Calculated properties

According to r2SCAN, Zr₃Te₂ (space group I4/mmm) has a magnetic moment of 0.00 μB per atom.